Simulation summary

HSE06 gives a C dangling bond (backed by three Si) near the interface of SiO2 on the polar faces of 4H-SiC (0.8 Å into the 4H-SiC from interface 2, the C face, (000-1), of 4H-SiC against SiO2, total charge 0, reaction: C• + H2S → C-SH + H) (remark: one path at one site in one model; the bonds that change differ from those named; the end is hardly a minimum; not checked against measurements) a ΔEFS vs. DB⁰ + H2S(g) of 2.70 eV.